Computed values

When randomly placed Pt atoms on Al sites in Al [Fm-3m] (12.0 per 100 lattice sites) is calculated with r2SCAN on PBEsol geometries, the approximate Al share of the projected DOS at the Fermi level is 60 % and the approximate Pt share of the projected DOS at the Fermi level is 40 %.

When a Zn atom (bonded to 4 O; 3.73 Å from the defect) at an O vacancy holding one H (charge +1; as H on metal; the missing O was bonded to 4 Zn; nearest metals Zn at 1.9 Å, Zn at 2.0 Å, Zn at 2.0 Å, Zn at 2.6 Å and In at 3.0 Å) in amorphous indium zinc oxide with an atomic In:Zn ratio of 1:5 is calculated with r2SCAN meta-GGA (remark: not checked against measurements; a learned potential made the glass; without the cell's charged background, about 0.2 eV higher per unit of positive charge; with the core hole its sign may differ), the initial-state Zn 1s binding energy relative to the average for zinc in the defect-free film is -0.06 eV and the initial-state zinc 1s core-electron binding energy minus that of the same atom without the defect is 0.10 eV.

When substitutional Sn on the In site in cubic InAl3P4 [P-43m, cubic] (alloy with ordered site occupancies) is calculated with r2SCAN meta-GGA, the number of unpaired electrons in the +1 charge state is 0.0 and the number of unpaired electrons in the 0 charge state is 1.

When substitutional Ba on the Ge site in triclinic Ge4SeS3 [P-1, triclinic] (ordered alloy, Wyckoff position 2i, coordinated by 3 S at an average distance of 2.44 Å) is calculated with DD-RSH-CAM, the minimum Ba–S interatomic distance in charge state 0 is 3.00 angstrom and the off-centre displacement of the Ba atom at charge 0 is 0.49 angstrom.

When F-doped GaN (P63mc, 2.78% of N sites substituted, 1.2×10²¹ cm⁻³) (neutral dopant array, unrelaxed cell (undoped r2SCAN lattice), site symmetry m, SOC off) is calculated with LAK on r2SCAN geometries (remark: not checked against measurements; another form is close in energy, and other methods may prefer it), the calculated average energy of the dopant-induced band in the gap above Ev is 1.34 eV, the calculated lower edge of the impurity band (IB) in the bandgap relative to EV is 0.99 eV, the calculated energy above the VBM of the top of the impurity band in the bandgap is 1.43 eV, the in-gap impurity band filling is 100 %, the F character of the in-gap impurity band is 9 % and the fraction of the in-gap impurity band localized on the nearest neighbors of F is 40 %.

We ran DFT (PBEsol) on wurtzite-phase ZnO in which sulfur occupies 8.33% of the anion positions (σ = 0, Zn48O44S4 cell, uniform +P → layered hexagonal → −P switching) (remark: the same calculation in r2SCAN+rVV10 missed its lab check; real films switch at far lower fields) and found that its intrinsic coercive field from the maximum slope of the switching path, forward is 22.7 MV/cm and its Ec,int from the path's maximum slope, backward direction is 22.7 MV/cm.

We ran r2SCAN meta-GGA on zirconium at the coincidence-lattice interface between the (001) faces of Cu and TiN (0.83 nm² of interface per solute atom, surface cell ratio 13:9, relative rotation 33.7°, residual TiN strain 1.5% / 1.5%) (remark: this method missed its lab check; an idealized interface, with no sites tried inside the TiN) and found that its Rice-Wang change in work of separation per solute atom, solute on the Cu fracture surface (negative if embrittling) is 0.96 eV and its change in ideal work of separation per area, solute remaining on the Cu surface is 0.19 J/m².

We ran harmonic transition-state theory on r2SCAN+rVV10//rev-vdW-DF2 on the elementary step N2H4* → NH2NH* + H* on the Ru(10-15) surface precovered by 1.2 chd nm⁻² (1.69 nm² cell, chd: 1,3-cyclohexadiene) (remark: the same calculation in rev-vdW-DF2 missed its lab check on clean surfaces' barriers) and found that its log10 of the forward rate constant in s⁻¹ at 200 °C is 7.8, its log10 of the forward rate constant in s⁻¹ at 300 °C is 8.7, its log10 of the forward rate constant in s⁻¹ at 400 °C is 9.4 and its 300 °C reverse rate constant per site at unit coverages, log10(k/s⁻¹) is 0.2.

We ran HSE06-D3(BJ)//r2SCAN+rVV10 with a ωB97M-V cluster correction on the reaction SiHCl3(g) → SiHCl2* + Cl* (dissociative adsorption; SiHCl2 goes to the Ge atom and Cl to the B atom) at the two atoms of one dimer (bare Ge and bare B) on otherwise H-covered Ge(001)-2×1 (2.56 nm² cell) (remark: r2SCAN+rVV10 missed its lab check on barriers) and found that its energy barrier measured from the adsorbed state is 0.62 eV, its apparent activation energy (TS relative to the separated reactants) is 0.10 eV and its overall energy barrier (largest rise from any state to a later one) is 0.62 eV.

We ran rev-vdW-DF2 on the band of the antisymmetric Si-Cl stretch of Cl bonded to Si (2 modes per cell) at the reacting site after the step O-SiMe3* + SiCl4 → O-SiCl3* + SiMe3Cl (earlier: SiMe3(NMe2) binds at O-H and loses NMe2 as HNMe2) on low-cristobalite SiO2(101) (single-silanol coverage: 4.9 nm⁻²) (1.6 nm² supercell) (remark: such values missed their lab check in r2SCAN+rVV10; the product may have lower forms) and found that its intensity-weighted mean harmonic frequency is 588 cm⁻¹.

We ran r2SCAN meta-GGA on interstitial P in RhAl [Pm-3m] (most stable site, P next to 2 Al and 4 Rh) (remark: rough, from a coarse k-mesh) and found that its trace of the relaxation volume tensor is 25.2 Å³.

When the gas-phase reaction Ga(C2H5)2I + HI → Ga(C2H5)I2 + C2H6 is calculated with transition-state theory with Eckart tunneling on ωB97M-V//ωB97X-D3(BJ) (remark: this method missed its lab check on rates), the log10 of the reaction efficiency k/k_coll at 100 °C in the high-pressure limit is -9.0, the log10 of the reaction efficiency k/k_coll at 200 °C in the high-pressure limit is -8.0, the log10 of the reaction efficiency k/k_coll at 300 °C in the high-pressure limit is -7.3 and the log10 of the reaction efficiency k/k_coll at 400 °C in the high-pressure limit is -6.8.

We ran r2SCAN meta-GGA on a defect pair of substitutional Si on the Hf site and a vacancy on the O sublattice in monoclinic hafnium oxide (oxygen site having 3 hafnium neighbours, mean distance 2.08 Å, excess of spin-up over spin-down worth 1 μB at charge +1 and 0 μB at charge 0, charge 0 relaxed to a metastable form) (remark: one charge is never the lowest (negative U); the host also self-traps holes; such barriers missed their lab check, and real ones can be far lower) and found that its ΔEb for hole capture, q = 0 (classical, from potential energy curves along the configuration coordinate) is 0.73 eV and its hole capture barrier from Marcus theory (initial charge state 0) is 1.01 eV.

When a shorted capacitor of wurtzite Al0.67Sc0.33N (0001) between Ru(0001) electrodes (8 cation planes thick, ordered alloy with zigzag chains of the rarer cation, hcp Ru strained to fit the film, abrupt single-domain model, with 1 N added for each outermost cation at its top interface) is calculated with LDA on r2SCAN+rVV10 geometries (remark: not checked against measurements), the average electron barrier of the two contacts, poled up minus poled down is -0.22 eV and the energy difference between the two polarisation directions (upward minus downward) is -2.58 J/m².

We ran r2SCAN meta-GGA on interstitial H near the interface of Hf0.5Zr0.5O2/SiO2 on Si(001) (0.7 Å into the amorphous SiO2 from interface 2, the first interface of SiO2 with Hf0.5Zr0.5O2, bonded to 1 O at charge +1, bonded to 1 Hf + 1 Zr at charge -1) (remark: one site in one model; shallow levels aren't counted; its depth differs with its charge) and found that its equilibrium trap charge state with EF at Ev of Si is 1 e and its equilibrium defect charge for the Fermi level at EC of Si is -1 e.

When WBr5 + SiH2I2 → WBr4I + SiH2BrI (gas-phase ligand exchange) is calculated with ωB97X-D3(BJ), the bond length r(W–Br) (reactant 1, reacting bond) is 2.39 angstrom, the Mayer bond order of the reacting W-Br bond in the first reactant is 1.20, the Hirshfeld atomic charge on tungsten in reactant 1 is 0.39 e, the r(Si-I) for the reacting bond of reactant 2 is 2.41 angstrom, the Si–I Mayer bond order in the second reactant (reacting bond) is 1.18 and the Hirshfeld partial charge on the Si atom of the second reactant is 0.24 e.

When Ti migration by the vacancy mechanism in HfB2 [P6/mmm] (on Hf's site, paired with a vacancy of Hf) is calculated with optB86b-vdW on r2SCAN geometries (remark: not checked against measurements; may not be converged with the cell's size), the vacancy–solute binding energy, positive for attraction is 0.01 eV.

When an As interstitial defect in gallium phosphide (q = -1) is calculated with DFT (PBEsol) (remark: from a small supercell, whose images affect the defect strongly), the separation between arsenic and its 3rd closest neighbouring gallium atom is 2.81 angstrom, the As–Ga stretching force constant for the 3rd nearest Ga atom is 1.8 eV/Å², the 2nd shortest As-P interatomic distance around As is 2.94 angstrom, the k_stretch(As–P) for the 2nd closest P atom to As is 1.5 eV/Å², the separation between arsenic and its 3rd closest neighbouring phosphorus atom is 3.12 angstrom and the As–P stretching force constant for the 3rd nearest P atom is 1.3 eV/Å².

When dissolved Mn in tetragonal molybdenum disilicide [I4/mmm, tetragonal] (Δμi ≤ 0 and vacancy E_f ≥ 0 as the only bounds on the rich limits, no limits from other compounds) is calculated with optB86b-vdW on r2SCAN geometries (remark: the same calculation in r2SCAN missed its lab check; may not be converged with the cell's size; this route is in doubt), the Mo-rich equilibrium activation enthalpy of diffusion via V_Mo, with its most stable site as the zero of energy is 9.39 eV and the equilibrium activation energy for diffusion by the Mo vacancy mechanism, relative to its most stable site (Si-rich limit) is 8.01 eV.

When Au on Ga's site in zinc-blende GaAs [F-43m] (charge +1, spin 3/2, about C3v symmetry, nucleus: As with 4 Ga at 2.45 to 2.46 Å, 6.17 Å from the atom with the most spin, mean of 3 alike) is calculated with r2SCAN on HSE06 geometries (remark: the ground state is unsure; the isotropic part lacks core polarization; in a test radical the isotropic part was over 25% off the all-electron value), the ⁷⁵As isotropic hyperfine coupling constant a_iso is 10.9 MHz and the ⁷⁵As dipolar hyperfine coupling A_dip (A∥ = A_iso + 2A_dip) is 4.73 MHz.

When a shorted capacitor of tetragonal (P4mm) PbZr0.5Ti0.5O3 (001) between Au(001) electrodes (16 cation planes thick, ending in (Zr,Ti)O2 below and PbO above, ordered alloy, fcc Au strained to fit the film, abrupt single-domain model, at the top electrode) is calculated with LDA on r2SCAN+rVV10 geometries (remark: the same calculation in r2SCAN+rVV10 missed its lab check; sensitive to the k-mesh; includes any change in the interface's bonding), the electron barrier with polarization pointing away from the electrode minus that with it pointing toward the electrode is 1.34 eV.

We ran LAK with a full core hole on r2SCAN geometries on an O atom (neighbours Ga at 1.98 Å (which has 4 O), Ga at 2.08 Å (5 O), In at 2.24 Å (5 O), In at 2.29 Å (5 O); 2.19 Å from the defect) at an O vacancy (charge +2; the missing O was bonded to 2 In and 1 Ga; nearest metals In at 2.3 Å, Ga at 2.3 Å, In at 2.4 Å, Ga at 3.2 Å and In at 3.4 Å) in amorphous indium gallium oxide with an atomic In:Ga ratio of 3:1 (1 eV smearing, energy calibration from the experimental ZnO peak position) (remark: not checked against measurements; a learned potential made the glass; includes a lasting rearrangement of the glass) and found that its O K-edge absorption intensity at the top of peak 1 of 3 (as a cross section) is 1.07 Mb, its O K-edge XAS intensity at the top of peak 2 of 3 (as a cross section) is 0.76 Mb and its O K-edge XANES peak cross-section (peak 3 of 3) is 0.68 Mb.

When layered hexagonal GaN alloyed with Be and Sn (8.33% and 8.33% of the cation sublattice, respectively), flat layers imposed (zero external stress, random alloy modelled by one Ga40Be4Sn4N48 SQS) is calculated with DFT (PBEsol) (remark: not checked against measurements), the a lattice parameter is 3.291 angstrom and the c-axis lattice constant is 4.813 angstrom.

When Sr on Mg's site in MgZn3Se4 [P-43m] (an ordered alloy, with the pure elements as reservoirs) is calculated with rev-vdW-DF2 with HSE06 band edges (remark: not converged with the cell's size; not checked against measurements), the defect formation energy E^f for a mid-gap Fermi level is 0.01 eV and the favoured charge state with the Fermi energy at the middle of the band gap is 0.00 e.